NbReS2Se2 in P3m1, trigonal / PET-OMAD-S (machine-learned potential) (remark: doubtful: it includes the strain energy of another functional's geometry) / energy of formation: -0.62 eV/atom
magnesium copper oxide (Mg5CuO6) in Cm, monoclinic / PBEsol / energy of formation: -2.31 eV/atom